DFT results

crystal	space group	functional	result
tetragonal BaScMgBi2	I-4m2	r²SCAN+rVV10	total magnetic moment per atom 0.00 μB/atom
monoclinic Ag2HgSnTe3S	Cm	r²SCAN+rVV10	electron density-of-states effective mass 0.11 m_0; effective density of states for electrons at T = 300 K 9e+17 per cm³; energy of the next conduction band above the lowest one 1.39 eV; mh* 0.50 m_0; hole density-of-states effective mass 1.1 m_0; NV (300 K) 3e+19 per cm³
orthorhombic NaTeF5	Pnma	r²SCAN	hole eff. mass (c direction) 5.4 m_0; hole mass along the a-axis 7.0 m_0; effective mass of holes in the b direction 8.0 m_0
Cs2RbK2ReO6	C2/m	r²SCAN shifted to the HSE06 gap	index of refraction at 589 nm along a principal axis tilted 9° from a 2.01; refractive index along the b axis at 589 nm 2.02; refractive index n for 589 nm light polarised almost normal to the a–b plane 2.08
tetragonal Ni2RhPt	P4/mmm	r²SCAN	NN Ni–Pt separation 2.60 Å; NN Ni–Rh separation 2.60 Å
tetragonal Rb2KNiF6	I4/mmm	r²SCAN+U	magnetization 0.070 T
orthorhombic YMg14Al	Amm2	r²SCAN	4d-projected electron count per Y site in the occupied bands 3.0; mean energy of the filled yttrium 4d states measured from the Fermi level -1.34 eV; 3p-projected electron count per Al site in the occupied bands 3.3; mean energy of the filled aluminum 3p states measured from the Fermi level -2.30 eV
monoclinic Na3AgF7	Cm	HSE	size of the largest magnetic moment inside any silver atomic sphere 0.39 μB; size of the largest magnetic moment inside any fluorine atomic sphere 0.23 μB